Q: What does harmonic transition-state theory on optB88-vdW//rev-vdW-DF2 give for CH$_{3}$CH$_{2}$CH(ads) → CH$_{3}$CH$_{2}$C(ads) + H(ads) on Al/Cu-terminated θ-CuAl$_{2}$(101) (remark: the same calculation in rev-vdW-DF2 missed its lab check on barriers)?
A: The log10 of the forward rate constant in s⁻¹ at 200 °C is 1.3, the log10 of the forward rate constant in s⁻¹ at 300 °C is 3.3, the log10 of the forward rate constant in s⁻¹ at 400 °C is 4.8 and the log10 of the reverse rate coefficient in s⁻¹ per surface site at 300 °C, for unit coverages of the reacting species is 6.1.

Task: estimate the harmonic transition-state theory on rev-vdW-DF2 result for the reaction Ru(Me-amd)2(CO)2* → Ru(Me-amd)2(CO)* + CO* on Ru(0001) precovered with 7.5 O per nm² (1.59 nm² cell, Me-amd: N,N'-dimethylacetamidinate) (remark: this method missed its lab check on clean surfaces' barriers; the barrier may be far too high, as the path may not begin at the reactant's lowest pose; may be too fast, as any rise to the separated fragments isn't counted).
Answer: log10 of the forward rate constant in s⁻¹ at 200 °C 5.1, log10 of the forward rate constant in s⁻¹ at 300 °C 6.5, log10 of the forward rate constant in s⁻¹ at 400 °C 7.5 and log₁₀ of the reaction probability per gas-surface collision at 300 °C, without blocking by the layer 0.0

Task: estimate the harmonic transition-state theory on r2SCAN+rVV10//rev-vdW-DF2 result for the reaction Ni(acac)2* → Ni(acac)* + acac* on Al/Ni-terminated NiAl(110) precovered with 4.9 C2H5 per nm² (1.64 nm² cell, acac: acetylacetonate) (remark: the same calculation in rev-vdW-DF2 missed its lab check on clean surfaces' barriers; the layer rearranges into a higher form than its reference, and a lower one may exist; getting through the layer probably has a higher barrier; DFT didn't follow the whole path; may be too fast, as any rise to the separated fragments isn't counted).
Answer: log10 of the forward rate constant in s⁻¹ at 200 °C 13.0, log10 of the forward rate constant in s⁻¹ at 300 °C 13.1, log10 of the forward rate constant in s⁻¹ at 400 °C 13.1 and log₁₀ of the reaction probability per gas-surface collision at 300 °C, without blocking by the layer 0.0

Q: What does harmonic transition-state theory on optB88-vdW//rev-vdW-DF2 give for bond cleavage in NH$_{3}$* yielding NH$_{2}$* and H* on the (111) facet of Rh after preadsorption of 1.9 C5H4Et per nm² (1.57 nm² cell) (remark: the same calculation in rev-vdW-DF2 missed its lab check on clean surfaces' barriers)?
A: The log10 of the forward rate constant in s⁻¹ at 200 °C is 3.0, the log10 of the forward rate constant in s⁻¹ at 300 °C is 4.8, the log10 of the forward rate constant in s⁻¹ at 400 °C is 6.1, the log10 of the reverse rate coefficient in s⁻¹ per surface site at 300 °C, for unit coverages of the reacting species is 4.6 and the log₁₀ of the reaction probability per gas-surface collision at 300 °C, without blocking by the layer is -5.4.

Task: estimate the harmonic transition-state theory on rev-vdW-DF2 result for the reaction MoCp(CO)2(NO)* → MoCp(CO)(NO)* + CO* on Mo(110) precovered with 9.1 NH per nm² (1.75 nm² cell) (remark: this method missed its lab check on clean surfaces' barriers; the layer has a lower arrangement that the search missed; the barrier may be too high, as the path starts above the reactants' lowest state; may be too fast, as any rise to the separated fragments isn't counted).
Answer: log10 of the forward rate constant in s⁻¹ at 200 °C -0.5, log10 of the forward rate constant in s⁻¹ at 300 °C 2.0, log10 of the forward rate constant in s⁻¹ at 400 °C 3.7 and log₁₀ of the reaction probability per gas-surface collision at 300 °C, without blocking by the layer 0.0

Task: estimate the harmonic transition-state theory on r2SCAN+rVV10//rev-vdW-DF2 result for the reaction Ir(EtCp)(chd)* → Ir(cyclo[C(CH2CH2)CHCHCHCH])(chd)* + H* on Ir(100) (chd: 1,3-cyclohexadiene) (remark: the same calculation in rev-vdW-DF2 missed its lab check on barriers; an adsorbed state has a lower form, perhaps behind a barrier).
Answer: log10 of the forward rate constant in s⁻¹ at 200 °C 9.0, log10 of the forward rate constant in s⁻¹ at 300 °C 9.6 and log10 of the forward rate constant in s⁻¹ at 400 °C 10.0

Q: What does harmonic transition-state theory on optB88-vdW//rev-vdW-DF2 give for SiH$_{3}$CH$_{3}$* → SiH$_{2}$CH$_{3}$* + H* on Ni/Si-terminated NiSi(111) with 1.9 acac per nm² (1.54 nm² cell, acac: acetylacetonate) (remark: the same calculation in rev-vdW-DF2 missed its lab check on clean surfaces' barriers)?
A: The log10 of the forward rate constant in s⁻¹ at 200 °C is 9.0, the log10 of the forward rate constant in s⁻¹ at 300 °C is 9.5, the log10 of the forward rate constant in s⁻¹ at 400 °C is 9.8, the log10 of the reverse rate coefficient in s⁻¹ per surface site at 300 °C, for unit coverages of the reacting species is 2.8 and the log₁₀ of the reaction probability per gas-surface collision at 300 °C, without blocking by the layer is -1.7.

Q: What does harmonic transition-state theory on RPBE//rev-vdW-DF2 give for the reaction HfH(cyclo[CCHCHCHCH])CpCl* → HfHCpCl* + cyclo[CCHCHCHCH]* on Hf/N-terminated HfN(100)?
A: The log10 of the forward rate constant in s⁻¹ at 200 °C is -3.1, the log10 of the forward rate constant in s⁻¹ at 300 °C is -0.3, the log10 of the forward rate constant in s⁻¹ at 400 °C is 1.6 and the log10 of the reverse rate coefficient in s⁻¹ per surface site at 300 °C, for unit coverages of the reacting species is 3.9.

Task: estimate the harmonic transition-state theory on rev-vdW-DF2 result for breakdown of Al(C$_{2}$H$_{5}$)$_{3}$F already adsorbed on Al/Ru-terminated RuAl(110) into Al(C$_{2}$H$_{5}$)$_{2}$F* and C$_{2}$H$_{5}$* (remark: this method missed its lab check on barriers; a bond is so stretched that an adsorbate may be little more than its pieces).
Answer: log10 of the forward rate constant in s⁻¹ at 200 °C 12.5, log10 of the forward rate constant in s⁻¹ at 300 °C 12.6 and log10 of the forward rate constant in s⁻¹ at 400 °C 12.6

Q: What does harmonic transition-state theory on r2SCAN+rVV10//rev-vdW-DF2 give for SiHI$_{2}$* → SiI$_{2}$* + H* on the Mo/Si-terminated (110) surface of tetragonal MoSi$_{2}$ (remark: the same calculation in rev-vdW-DF2 missed its lab check on barriers)?
A: The log10 of the forward rate constant in s⁻¹ at 200 °C is 4.3, the log10 of the forward rate constant in s⁻¹ at 300 °C is 5.9, the log10 of the forward rate constant in s⁻¹ at 400 °C is 7.0 and the log10 of the reverse rate coefficient in s⁻¹ per surface site at 300 °C, for unit coverages of the reacting species is 8.0.

Task: estimate the harmonic transition-state theory on r2SCAN+rVV10//rev-vdW-DF2 result for the reaction Co(Me-amd)* + H* → Co* + HMe-amd* on Co/Si-terminated CoSi2(110) (HMe-amd: N,N'-dimethylacetamidine, Me-amd: N,N'-dimethylacetamidinate) (remark: the same calculation in rev-vdW-DF2 missed its lab check on barriers).
Answer: log10 of the forward reaction rate per site in s⁻¹ at unit coverages and 200 °C 1.4, log10 of the forward reaction rate per site in s⁻¹ at unit coverages and 300 °C 3.4, log10 of the forward reaction rate per site in s⁻¹ at unit coverages and 400 °C 4.9 and log10 of the reverse rate coefficient in s⁻¹ per surface site at 300 °C, for unit coverages of the reacting species 4.0

Task: estimate the harmonic transition-state theory on optB88-vdW//rev-vdW-DF2 result for the surface step Zr(CH$_{3}$O)(CH$_{3}$)* → Zr(CH$_{3}$O)* + CH$_{3}$* on Al-terminated ZrAl$_{3}$(110) with the D0₂₃ structure (remark: the same calculation in rev-vdW-DF2 missed its lab check on barriers; the saddle has no imaginary mode on a rigid slab).
Answer: log10 of the forward rate constant in s⁻¹ at 200 °C 5.3, log10 of the forward rate constant in s⁻¹ at 300 °C 6.7, log10 of the forward rate constant in s⁻¹ at 400 °C 7.6 and log10 of the reverse rate coefficient in s⁻¹ per surface site at 300 °C, for unit coverages of the reacting species 7.9

Task: estimate the harmonic transition-state theory on RPBE//rev-vdW-DF2 result for the surface step TiBr$_{4}$* + SiH$_{3}$* → TiBr$_{3}$* + SiH$_{3}$Br* at the (131) surface of C54-phase TiSi$_{2}$ with mixed Si/Ti termination (axes a < b < c) (remark: a lower path, on which other bonds change too, may exist).
Answer: log10 of the forward reaction rate per site in s⁻¹ at unit coverages and 200 °C 2.5, log10 of the forward reaction rate per site in s⁻¹ at unit coverages and 300 °C 4.3, log10 of the forward reaction rate per site in s⁻¹ at unit coverages and 400 °C 5.6 and log10 of the reverse rate coefficient in s⁻¹ per surface site at 300 °C, for unit coverages of the reacting species 2.8